Calculated properties

Compound  Space group  Case  Functional  Remark  Result
quartz (O<sub>2</sub>Si)  P3<sub>2</sub>21, no. 154  (Zr<sub>Si</sub>–Zr<sub>Si</sub>) defect complex, net spin 0 μB at charge 0 and 1 μB at charge -1, in a metastable form at charge 0  r2SCAN  the same atoms are lower as another defect; the pair isn't bound at some charges; such values missed their lab check  lattice relaxation energy in charge state 0, starting from the relaxed structure of charge state -1 1.78 eV; Huang-Rhys parameter for charge state 0, from the relaxed geometry of charge state -1 69; effective phonon energy ħΩ in charge state 0, along the 0/-1 configuration coordinate 22 meV; effective phonon energy ħΩ in charge state -1, along the 0/-1 configuration coordinate 28 meV; free-to-bound emission linewidth at 0 K (hole capture in charge state -1) 0.62 eV
CH<sub>3</sub>CNCH<sub>3</sub>* → CH<sub>3</sub>NCCH<sub>2</sub>* + H* step on a η2-CuAl(001) slab with Al/Cu termination, Miller indices referred to axes b < c < a  -  -  optB88-vdW//rev-vdW-DF2  the same calculation in rev-vdW-DF2 missed its lab check  activation energy (E<sub>a</sub>) relative to the adsorbed reactant state 1.08 eV
hexagonal GaN  -  (Mg<sub>Ga</sub>–P<sub>N</sub>) defect complex, charge 0, spin 1/2, about C3v symmetry, nucleus: Ga with 3 N at 1.92 to 1.95 Å and 1 P at 2.23 Å, 2.23 Å from the atom with the most spin, mean of 3 alike  HSE06  -  site spin magnetisation (Voronoi-cell integration) 0.010 electrons; l = 0 projected spin population in the atom's PAW sphere -0.002 electrons; atomic d spin population ρ<sub>d</sub> (PAW sphere) 0.006 electrons
SiO<sub>2</sub> on polar GaN surfaces  -  N atom (bonded to 3 Ga at 1.83 to 1.84 Å; 0.0 Å from the defect's centre; 1.0 Å into the GaN from the interface at the N face (000-1) of GaN) at an N dangling bond (backed by three Ga) (charge -1; 1.0 Å into the GaN from the interface at the N face (000-1) of GaN) in a stack  HSE06 ΔSCF  atoms' shifts narrowly missed their lab check; one small model of the interface  change in the same atom's N 1s binding energy on introducing the defect -2.68 eV
amorphous phase of CaMgSi<sub>2</sub>O<sub>6</sub>  -  one N2 molecule, at one cell's bottleneck, in a ring of 2 Ca, 1 Mg, 4 Si and 7 O atoms, centred 2.17 Å from the nearest atom of the undisturbed glass, closest contact N to O 2.43 Å, at the transition state  r2SCAN+rVV10  a learned potential made the glass; bonds of the glass change  highest harmonic frequency from the guest-only partial Hessian 2430 cm^-1; 2nd highest harmonic vibrational wavenumber of the guest in the rigid glass 330 cm^-1; 3rd highest harmonic frequency of the guest (host atoms fixed) 280 cm^-1; 4th highest harmonic eigenfrequency of the guest with the glass immobilised 240 cm^-1; 5th highest harmonic eigenfrequency of the guest with the glass immobilised 160 cm^-1
reaction AlH2(Cp)* → AlH2* + (Cp)* on Al-terminated D023-ZrAl3(110)  -  -  r2SCAN+rVV10//rev-vdW-DF2  the same calculation in rev-vdW-DF2 missed its lab check  activation energy (E<sub>a</sub>) relative to the adsorbed reactant state 0.63 eV; transition-state energy relative to the gas-phase reactant -2.04 eV
diamond cubic Si  Fd-3m  Zn on Si's site next to interstitial C, net spin 0 μB at charge 0 and 1 μB at charge -1, in a metastable form at charge 0  HISS  the same atoms are lower as another defect; such values missed their lab check  vertical emission energy for radiative electron capture at charge state 0 0.72 eV; vertical excitation energy from the defect level to the CBM, initial charge state -1 0.87 eV; vertical emission energy for radiative capture of a hole by the defect in charge state -1 0.55 eV; vertical photoionisation energy for hole release from charge state 0 0.71 eV
bare TiC(100)  -  ordered monolayer of the carboxylic acid C5H10O2 (R-COOH → RCOO* + ½ H2, R = butyl), 4.29 molecules per nm², 2 per cell  optB88-vdW on rev-vdW-DF2 geometries  this kind of calculation missed its lab check; such changes were mostly too negative; noisy by about 0.05 eV  work-function modification Δϕ due to the coating -0.35 eV
β-Ga<sub>2</sub>O<sub>3</sub>  -  (Ca<sub>Ga</sub>–H<sub>i</sub>) defect complex, charge +1, spin 1/2, on the Ga site with 6 O at a mean 2.00 Å, about C1 symmetry, nucleus: O with 2 Ga at 1.90 to 2.07 Å and 1 Ca at 2.31 Å, with the most spin  PBEsol on HSE06 geometries  -  isotropic part of the ¹⁷O hyperfine tensor -25.0 MHz; anisotropic part b of the ¹⁷O hyperfine interaction (A∥ = a<sub>iso</sub> + 2b) -76.0 MHz; e²qQ/h for ¹⁷O -6.93 MHz; site spin magnetisation (Voronoi-cell integration) 0.520 electrons
[Cr(H<sub>3</sub>SiO<sub>4</sub>)(OH)(H<sub>2</sub>O)<sub>4</sub>]+ in water  -  octahedral, quartet, ligand bound by 1 O, protonated at O ×3; ligand, in any protonation state: silicate  B3LYP-D4/C-PCM with no outer waters  -  harmonic wavenumber of the highest-frequency mode 3814 cm^-1
non-crystalline In–Ga–Zn oxide with [In]:[Ga]:[Zn] = 2:1:2  -  O atom (bonded to 1 In and 3 Zn; 3.10 Å from the defect) at interstitial H (charge -1; as a hydroxyl; nearest metals In at 2.6 Å, In at 2.6 Å, Zn at 2.8 Å, In at 2.9 Å and Zn at 3.1 Å)  r2SCAN  such values missed their lab check; a learned potential made the glass; it may ionize in a larger cell; metals trap two of the electrons, and in HSE06 such forms are almost never as stable as charge +1  ¹⁷O C_Q 4.10 MHz; EFG asymmetry parameter η 0.40
amorphous indium-zinc oxide (5:1 In:Zn)  -  O atom (bonded to 3 In and 1 Zn at 2.02 to 2.44 Å), defect-free, quenched sample 7  r2SCAN  such values missed their lab check; a learned potential made the glass; the sign means little, as η is near 1  ¹⁷O C_Q -2.87 MHz; EFG asymmetry parameter η 0.96
gaseous MoOCl(NEtMe)  -  name: chloro(ethylmethylamido)oxomolybdenum  G0W0@ωB97X-D3(BJ)//ωB97X-D3(BJ)  not checked against measurements; a ground state's spin is unsure  E<sub>B</sub> of occupied level 1 (numbered from the HOMO, degenerate levels grouped) 7.9 eV; E<sub>B</sub> of occupied level 2 (numbered from the HOMO, degenerate levels grouped) 8.7 eV; E<sub>B</sub> of occupied level 3 (numbered from the HOMO, degenerate levels grouped) 9.5 eV; E<sub>B</sub> of occupied level 4 (numbered from the HOMO, degenerate levels grouped) 10.1 eV; E<sub>B</sub> of occupied level 5 (numbered from the HOMO, degenerate levels grouped) 11.2 eV; E<sub>B</sub> of occupied level 6 (numbered from the HOMO, degenerate levels grouped) 11.3 eV
amorphous phase of Na<sub>2</sub>Si<sub>2</sub>O<sub>5</sub>  -  reaction Si-O + HF → Si-F + H-O of one molecule with one Si-O bond, mean over 3 typical bonds  PBE0-D3(BJ) on r2SCAN+rVV10 geometries  barely checked against measurements; a learned potential made the glass; probably about 0.2 eV too low, to judge by coupled cluster on molecules; the search is unsure in glasses with a metal; includes the molecule's move from another atom, where it may react more easily; at some sites a higher saddle may lie on the way  activation energy relative to the molecule's lowest-energy state next to the bond 1.53 eV
gas-phase dissociative ionization e⁻ + BF3(PMe3) → BF2(PMe3)⁺ + F + 2 e⁻  -  -  CCSD(T)//ωB97X-D3(BJ)  not checked against measurements  thermochemical threshold at 0 K 11.80 eV
amorphous GeSe  -  reaction Ge-Ge + H2O → Ge-OH + H-Ge of one molecule with one Ge-Ge bond, at one 2.65 Å bond picked for a low transition state, with the attacked Ge bonded to 2 Se and 2 Ge, and the leaving Ge to 2 Se and 2 Ge at angles of 99°, 108° and 140° to the bond, at the transition state  r2SCAN+rVV10  a learned potential made the glass; the highest of 2 saddles  imaginary normal-mode frequency with the remainder of the glass matrix immobilized 94 cm^-1; distance between the attacked and leaving Ge atoms 3.39 Å; d(Ge–O) between the attacked atom and the O from the molecule 2.27 Å; distance between the attacking molecule's oxygen and the transferring hydrogen 0.99 Å; distance of the transferred hydrogen atom from the leaving germanium atom 2.04 Å